First-principles data

Q: What does BEEF-vdW give for the (100) surface of CoWZrSi2 [I-4m2, #119] (film thickness 3.7 Å)?
A: The density of states within about 0.2 eV of the Fermi level is 0.871 states/eV per atom and the largest spin moment on one atom is 0.001 μB.

Task: estimate the r2SCAN+D4 result for lanthanum lutetium oxide (LaLuO3) [C2/m, #12] (remark: doubtful).
Answer: hole mass (harmonic mean over directions) 2.243 m_e

Task: estimate the vdW-DF3-opt2 result for ordered GaAs0.25Sb0.75 [Cm, #8].
Answer: calculated gap between filled and empty levels 0.033 eV

Task: estimate the LDA result for Fe at the Ni position (FeNi) (16-fold site) in Ni5Ta [F-43m, #216] (1/20 substitution).
Answer: density of states within about 0.4 eV of the Fermi level 0.934 states/eV per atom, spin polarisation near the Fermi level -20.22 %, net spin moment of the cell 3.488 μB and largest spin moment on one atom 2.542 μB

Q: What does r2SCAN+D3(BJ)-ATM give for ZnSr2O2I2 [C2/m, #12]?
A: The calculated widest gap near the Fermi level is 3.799 eV and the calculated gap between filled and empty levels is 3.799 eV.

Q: What does HSE06+D3(BJ) give for Ge at the Ga position (GeGa) (site 5 of 7) in AlGa7Te4Se4 [P3m1, #156] (1/21 substitution)?
A: The calculated widest gap near the Fermi level is 0.766 eV, the calculated gap between filled and empty levels is 0.000 eV and the largest spin moment on one atom is 0.074 μB.

Task: estimate the HISS result for Mo4SSe2Te5 [P3m1, #156].
Answer: calculated widest gap near the Fermi level 0.395 eV and calculated gap between filled and empty levels 0.395 eV

Q: What does r2SCAN+rVV10 give for a neutral Mn vacancy in HgMnF6 [R-3] (32-atom cell, from the pure elements) (remark: doubtful)?
A: The formation energy is 15.4 eV.